Within B2GP-PLYP-D3(BJ)//ωB97X-D3(BJ), the gas-phase dissociative ionization e⁻ + Y(MeCp) → Y + MeCp⁺ + 2 e⁻ (remark: not checked against measurements; a ground state's spin is unsure; an atom's spin-orbit lowering may be too small) is found to have a thermochemical reaction threshold ΔE(0 K) of 12.03 eV.

Within LAK on r²SCAN geometries, an O atom (bonded to 4 Zn at 1.92 to 2.05 Å) in a-Ga-Zn-O (cation ratio Ga:Zn = 1:2) (melt-quench model no. 1, without defects) (remark: such values missed their lab check; a learned potential made the glass; the sign means little, as η is near 1) is found to have a ¹⁷O NMR quadrupolar coupling parameter C_Q of 1.93 MHz.

B on Ga's site next to Mg on Ga's site in wurtzite GaN [P63mc] (charge -1, C1 symmetry, local vibrational mode: the 6th highest of 8, in a phonon gap) was studied in r2SCAN (remark: its lab check passed, but had no case like this), where its harmonic vibrational frequency shift on substituting ¹⁰B for the defect's ¹¹B equals 4.1 cm-1.

Within harmonic transition-state theory on optB88-vdW//rev-vdW-DF2, the CHCHCHCHC* → CCHCHCHC* + H* step on the Al-terminated γ-TiAl(110) slab (remark: the same calculation in rev-vdW-DF2 missed its lab check on barriers) is found to have a log10 of the forward rate coefficient in s⁻¹ at 200 °C of 10.3, a log10 of the forward rate coefficient in s⁻¹ at 300 °C of 10.8, a log10 of the forward rate coefficient in s⁻¹ at 400 °C of 11.1 and a lg(k_rev/s⁻¹) at 300 °C, site-normalised, unit coverages of 5.2.

Within HSE06+D3(BJ)//r²SCAN+rVV10, a single Cu adatom on clean InP(110) (remark: the same calculation in r2SCAN+rVV10 missed its lab check on metal adatoms) is found to have an adatom binding energy relative to the free atom (negative = bound) of -2.173 eV.

Within optB86b-vdW on r²SCAN geometries, tantalum diboride [P6/mmm] is found to have a heat of formation of -0.66 eV per atom. In the lab, it shows a formation enthalpy of -209.2 kJ/mol (hexagonal, 298 K).

MoCl5 adsorbed on a full inhibitor layer of iodoethane (bound by EtI + H* → C2H5* + HI; 4.5 per nm²), less one molecule per cell, on a-Al2O3 with an OH site density of 7.2 sites/nm² (1.11 nm² supercell) was studied in optB88-vdW//r²SCAN+rVV10 (remark: not checked against measurements; a better pose may have been missed; one patch of a glass that a learned potential made; the slab has a lower form), where its molecular ΔE_ads (negative for binding) equals -0.87 eV.

Within HSE06, CsCl-type PdAl (remark: not checked against measurements) is found to have a S_F, summed over both spins of 37.8 Å⁻², a mean Fermi velocity v_F of 13.1 ×10⁵ m/s and a density of states at the Fermi level of 0.255 states/(eV atom).